* CuPtCo (space group P3m1, #156): PET-OMat-S (machine-learned potential) (remark: without LO-TO splitting) highest-frequency Γ mode without LO–TO splitting 253 cm-1
* NbZrN₂ (space group P4/mmm, #123), -2% uniaxial deformation along [110]: PET-OMat-S (machine-learned potential) (remark: without LO-TO splitting) highest-frequency Γ mode without LO–TO splitting 526 cm-1
* LiBH₈O₇ (space group P1̄, #2): MACE-MPA-0+D3(BJ) (machine-learned potential) (remark: without LO-TO splitting) highest-frequency Γ mode without LO–TO splitting 3655 cm-1
* ordered Ta₀.₅Nb₀.₅P (space group P3m1, #156): PET-MAD-S 1.6 (machine-learned potential) (remark: without LO-TO splitting) highest-frequency Γ mode without LO–TO splitting 445 cm-1